Computed values

- (001) Cs₂PdPt₂S₄ surface (No. 69): r²SCAN+rVV10 ionization potential 3.3 eV
- 1T-ZrTe2 (P-3m1): r2SCAN meta-GGA density 5.89 g/cm³, energy above competing phases -86 meV/atom, cohesive energy 4.48 eV/atom, states at Fermi level 0.14 per eV per atom [lab value: density 6.38 g/cm³, cohesive energy 4.58 eV per atom (heats of formation)]
- half-Heusler MgPtSb (F-43m), (110) surface: r2SCAN meta-GGA work function 4.4 eV
- B-doped diamond (C) grown at 1700 °C with a dopant concentration of 10^19.7 cm⁻³: HSE (25% exact exchange, 33% in cubic BN) defect energies in mass action log10 of the holes per cm³ 18.20, supersaturation -0.0899 eV
- B-doped Si (10^20.63 cm⁻³) grown at 900 °C: VASP (PBEsol) log10 of the holes per cm³ 20.63, acceptor level 0.0263 eV, log10 of the solubility per cm³ 19.70, supersaturation 0.376 eV
- Au₅Ga (No. 193): r2SCAN meta-GGA density 16.89 g/cm³, energy above competing phases 44 meV/atom, cohesive energy 3.36 eV/atom, states at Fermi level 0.24 per eV per atom
- (0001) YCu₂P₂ surface (No. 164): RPBE adsorption energy of H by RPBE -0.02 eV, adsorption energy of CH3 by RPBE 0.73 eV, adsorption energy of H less that of CH3 by RPBE -0.75 eV
- Co₂GaGe₂ (No. 164): DFT (PBE) formation energy -0.2 eV/atom
- TlCu₅Se₃ (No. 136): r2SCAN meta-GGA volume 18 Å³/atom
- CaBeO₂ (No. 152), compare: mixture: LDA against the same mixture energy in LDA above the mixture of its competing phases 31 meV per atom
- GaP doped with magnesium to a concentration of 1×10¹⁵ cm⁻³ at a strain of +0.43%: VASP (r²SCAN) binding energy 46.3 meV, rms radius 2.44 nm, freeze-out temperature 82.6 K
- LaNiAlGe₂ (No. 107): r2SCAN meta-GGA formation energy -0.6 eV/atom